r2SCAN run on non-crystalline InGaZnO4 formed by cooling at 3 kelvin per picosecond, O atom (bonded to 2 In and 1 Ga; 3.75 Å from the defect) at an O vacancy holding two H (charge +2; as one H on metal and a hydroxyl; the missing O was bonded to 2 In, 1 Ga and 1 Zn; nearest metals Ga at 1.9 Å, Zn at 2.1 Å, In at 2.3 Å, In at 2.5 Å and Zn at 3.3 Å) (remark: such values missed their lab check; a learned potential made the glass) finished: oxygen-17 quadrupolar coupling C_Q = 5.27 MHz, η (EFG) = 0.27